First-principles data

When SnMg$_{2}$GeO$_{6}$ (space group R3) (-1% biaxial strain in the (11-20) plane) is calculated with rigid-ion Morse (force field), the ΔE vs. the undeformed cell is 2.468 meV/atom and the mean biaxial stress (tension positive) is -3.872 GPa. We ran DFT-PBEsol on AgCs$_{5}$Te$_{3}$ (space group P$\bar{6}$2m) and found that its cell volume per atom is 52.3 Å³ per atom. We ran PET-OMAD-S (machine-learned potential) on YGaN$_{2}$ (space group P3m1) (remark: without LO-TO splitting) and found that its top zone-centre optical mode is 623 cm-1. We ran revPBE+D3(BJ) on ordered In$_{0.75}$Ga$_{0.25}$P (space group Amm2) (C2 order) and found that its energy relative to the Amm2 ordering is -0.151 meV/atom. When PtZrSe$_{4}$ (space group P2/c) (+0.5% biaxial strain in the (100) plane) is calculated with HSE06@PBE, the calculated direct band gap is 0.826 eV. We ran DFT (LDA) on a sheet of GeSb$_{2}$Te$_{4}$ (+4% uniaxial strain along a shortest lattice vector, other dimensions held) (remark: doubtful) and found that its ionization energy is 4.93 eV. When a sheet of BN is calculated with DFT-PBEsol, the ionization energy is 5.89 eV. We ran DFT-PBEsol on Heusler InCo$_{2}$Fe (-1% uniaxial strain along [111]) (remark: doubtful) and found that its near-Fermi-level density of states (DOS, window half-width ≈ 0.2 eV) is 0.327 states/eV per atom and its spin polarization around the Fermi energy is 27.26 %. When Ga$_{12}$Th (space group Fm$\bar{3}$m) is calculated with r2SCAN+SOC, the cell volume per atom is 22.0 Å³ per atom. When Nb$_{5}$TaTiN$_{7}$ (space group I4mm) (at 8 GPa) is calculated with PW91, the near-Fermi-level density of states (DOS, window half-width ≈ 0.4 eV) is 0.436 states/eV per atom. We ran PBE+U on ZnNi$_{2}$Rb$_{3}$F$_{9}$ (space group P4/mmm) and found that its net magnetic moment μ is 0.00 μ_B/atom. When In2GaAlO6 (space group R3, no. 146) is calculated with DFT-PBE, the cell volume per atom is 11.2 Å³ per atom. We ran DFT-PBEsol on ordered Sn$_{0.25}$Si$_{0.75}$ (space group P3m1) (on the lattice of GeSi3) and found that its near-Fermi-level density of states (DOS, window half-width ≈ 0.2 eV) is 0.127 states/eV per atom. We ran DFT-PBEsol on monoclinic LiBO$_{2}$ (-0.75% uniaxial strain along [001]) and found that its longest O–X distance (X = first-shell neighbor) is 1.413 Å and its average strain perpendicular to the loading direction is 0.030 %. When YSc$_{5}$N$_{6}$ (space group P4/mmm) is calculated with PET-OMat-S+D3(BJ) (machine-learned potential), the G$_{VRH}$ is 151.3 GPa, the Young's modulus (Voigt–Reuss–Hill average) is 359.5 GPa, the C$_{11}$ is 395.2 GPa, the C$_{12}$ is 89.68 GPa, the C$_{13}$ is 90.59 GPa and the C$_{33}$ is 398.6 GPa. We ran TPSS on MgSnO$_{2}$ (space group P2$_{1}$/m) and found that its calculated electronic band gap is 1.85 eV.